Calculated properties

Compound; Functional; Remark; Reaction energy E_rxn, non-interacting separate adsorbates [eV]
splitting of surface-bound SiClI₂ into surface-bound SiClI and one iodine adatom on the molybdenum/silicon-terminated (110) face of tetragonal MoSi₂; RPBE//rev-vdW-DF2; not checked against measurements; 0.12